First-principles data

* monoclinic Mo2HfO8 (C2/c), W substitutional on Mo (W_Mo), 1 in 8: AM05 calculated widest band gap in the vicinity of the Fermi level 2.962 eV, calculated highest occupied to lowest unoccupied eigenvalue gap 2.962 eV
* MgAg2SnSe4 (I-4), Pb substituting for Ag (site 2 of 2), 1 in 8: DFT-r2SCAN calculated widest band gap in the vicinity of the Fermi level 0.643 eV, calculated highest occupied to lowest unoccupied eigenvalue gap 0.000 eV
* GaAl6NP6 (Cm), Si substituting for P (site 5 of 6), 1 in 18: DFT-PBEsol calculated widest band gap in the vicinity of the Fermi level 0.383 eV, calculated highest occupied to lowest unoccupied eigenvalue gap 0.000 eV
* VAgF6 (R-3): DFT-HSE06 (remark: doubtful: it relaxed to a cell whose proportions differ from the given one's by over 8%) calculated widest band gap in the vicinity of the Fermi level 2.831 eV, calculated highest occupied to lowest unoccupied eigenvalue gap 2.831 eV